Simulation summary

According to vdW-DF2, AgBi₃O₄Br₂ in Amm2 (remark: doubtful) has a hole mass (harmonic mean over directions) of 3.637 m_e.
At the HISS level, BaSrSbCl in R3m shows a hole mass (harmonic mean over directions) of 0.642 m_e, a shear modulus (Hill average) of 6.40 GPa, a Young's modulus (Hill average) of 17.53 GPa, a Poisson's ratio (Hill average) of 0.369, a longitudinal speed of sound in a polycrystal of 2.709 km/s and a transverse speed of sound in a polycrystal of 1.233 km/s.
According to TASK, CsRbMg2P2 in P4mm (remark: doubtful) has a hole mass (harmonic mean over directions) of 0.900 m_e.
According to HISS, Mg₂MnCl₆ in C2/m (remark: doubtful) has a hole mass (harmonic mean over directions) of 1.248 m_e.
At the DFT (r2SCAN) level, In₄GaPAs₄ in Cm shows a hole mass (harmonic mean over directions) of 0.069 m_e.
According to DFT-PBEsol, Ba₄SbTe₂Cl in I4/mmm has a hole mass (harmonic mean over directions) of 0.308 m_e, a shear modulus (Hill average) of 16.60 GPa, a Young's modulus (Hill average) of 41.80 GPa, an elastic constant C11 of 76.03 GPa and an elastic constant C12 of 8.04 GPa.
At the BEEF-vdW level, Ga2SiS in I-42d (remark: doubtful) shows a hole mass (harmonic mean over directions) of 0.363 m_e.
According to r²SCAN+SOC, LaYCu₂Hf₄N₈ in Amm2 has a hole mass (harmonic mean over directions) of 0.612 m_e.
At the hybrid DFT (HSE06) level, Cs₂AgAuCl₄F₂ in Fmmm (remark: doubtful: two programs disagree under PBEsol) shows a hole mass (harmonic mean over directions) of 0.834 m_e.
According to r²SCAN+D3(BJ), Re₂SSe₂Te in P1̄ has a hole mass (harmonic mean over directions) of 0.902 m_e.
According to DFT-PBEsol, cubic spinel Zn2GeO4 in Fd-3m has a hole mass (harmonic mean over directions) of 1.200 m_e and a highest zone-centre vibration of the computed cell of 718.6 cm⁻¹.
According to r²SCAN+D3(BJ), Sb6S4Se2Te3 in Cm (remark: doubtful) has a hole mass (harmonic mean over directions) of 0.332 m_e.
At the DFT (r2SCAN) level, BaSrIn₄P₄ in P2/m shows a hole mass (harmonic mean over directions) of 0.124 m_e, a shear modulus (Hill average) of 35.70 GPa, a Young's modulus (Hill average) of 88.02 GPa, an energy of mixing from SrIn2P2 and BaIn2P2 in the R-3m structure of 4.524 meV/atom, a Poisson's ratio (Hill average) of 0.233 and a longitudinal speed of sound in a polycrystal of 4.568 km/s.
At the DFT (r2SCAN) level, Sr₂ZnPAs in Cmc2₁ shows a hole mass (harmonic mean over directions) of 0.349 m_e, a shear modulus (Hill average) of 29.52 GPa, a Young's modulus (Hill average) of 73.78 GPa, a Poisson's ratio (Hill average) of 0.249 and a longitudinal speed of sound in a polycrystal of 4.492 km/s.
At the DFT (r2SCAN) level, MgCd₃S₃Se in Cm shows a hole mass (harmonic mean over directions) of 0.423 m_e.
At the EV93 level, AgCdInS₃ in Cm (remark: doubtful) shows a hole mass (harmonic mean over directions) of 1.114 m_e.